regular Si–Si bond with 2 extra F near the interface of SiO2 on Si0.75Ge0.25(001) strained to the silicon lattice, distance from interface 1 into the Si0.75Ge0.25: 1.5 Å by r2SCAN (remark: one site in one model; includes a wider rearrangement of the stack; its depth differs with its charge; not checked against measurements) → E_bind(2 F) referenced to free atoms, positive for binding, q = 0 for both initial and final states 9.39 eV, E_bind (positive = bound) referenced to 2 F atoms in vacuum, EF = EV of Si0.75Ge0.25 9.39 eV, dissociation energy into 2 free F atoms, Fermi level at midgap of Si0.75Ge0.25 9.39 eV, binding energy of 2 F atoms with respect to free atoms, positive for bound, Fermi level at the Si0.75Ge0.25 conduction-band edge 9.39 eV